{"compound": "the reaction BH2Cl* → BHCl* + H* on Ru(0001)", "method": "r²SCAN+rVV10//rev-vdW-DF2", "remark": "not checked against measurements", "reaction energy with each species adsorbed separately [eV]": 0.00}